Formula & Case & Method & Remark & ¹⁷O C_Q [MHz] \\
\hline
amorphous In-Ga-Zn oxide (In:Ga:Zn = 5:1:6) & O atom (bonded to 2 In and 2 Zn at 2.08 to 2.16 Å), defect-free, quenched sample 7 & HSE06 on r²SCAN geometries & such values missed their lab check; a learned potential made the glass & 2.83 \\
amorphous multicomponent oxide with In, Ga and Zn cations in a mole ratio of 2:3:1 & O atom (bonded to 2 In, 1 Ga and 1 Zn at 1.85 to 2.26 Å), defect-free, quenched sample 5 & HSE06 on r²SCAN geometries & such values missed their lab check; a learned potential made the glass & 3.63 \\
amorphous In-Ga-O with In:Ga = 1:5 & O atom (bonded to 3 Ga; to 2 Ga without the defect; 4.00 Å from the defect) at an O vacancy (charge +2; the missing O was bonded to 3 Ga; nearest metals Ga at 1.4 Å, Ga at 2.2 Å, Ga at 2.4 Å, Ga at 3.4 Å and Ga at 3.5 Å) & HSE06 on r²SCAN geometries & such values missed their lab check; a learned potential made the glass; the structure isn't a minimum in HSE06; includes a lasting rearrangement of the glass & 5.94 \\
amorphous In-Zn-O with In:Zn = 1:1 & O atom (bonded to 2 In and 2 Zn at 1.98 to 2.12 Å), defect-free, quenched sample 5 & HSE06 on r²SCAN geometries & such values missed their lab check; a learned potential made the glass & 3.52 \\